Computed values

BCl adsorbed on the Ru(0001) surface; optB88-vdW//rev-vdW-DF2 (remark: the same calculation in rev-vdW-DF2 missed its lab check); energy of formation from BH₃(g), HCl(g) and H₂(g): -2.50 eV
interstitial F in amorphous InGaZnO4, at a site where it rests at charge -1 as a fluoride ion, with F bonded to Zn at 1.99 Å, Zn at 2.08 Å, Zn at 2.44 Å, Fermi level at the conduction band minimum, against ½F2; HISS (remark: a learned potential made the glass; not checked against measurements; one site in one model); ΔEf (charge -1): -3.62 eV
self-trapped holes (a peroxide at charge +2) in amorphous In-Ga-Zn oxide (In:Ga:Zn = 5:1:6), on atoms within a few Å of an O site at the top of the valence band, originally bonded to Ga at 1.90 Å, Zn at 1.95 Å, Zn at 2.07 Å, In at 2.33 Å, Fermi level at the conduction band minimum, against the perfect film; HSE06 (remark: a learned potential made the glass; not checked against measurements, and a related check on crystals missed; one site in one model); ΔEf (charge +2): 2.78 eV
cyclic adsorbate cyclo[BBB] on a Rh(111) slab; RPBE//rev-vdW-DF2 (remark: the same calculation in rev-vdW-DF2 missed its lab check; some starts fell apart, so it may be short-lived); formation energy referenced to gas-phase BH₃ and H₂: -2.15 eV